Calculated properties

Crystal; Space group; System; Method; Remark; top zone-centre optical mode [cm-1]
SrMg2H6; P-31m; -2.25% biaxial strain in the (11-20) plane; HSE; without LO-TO splitting; 1378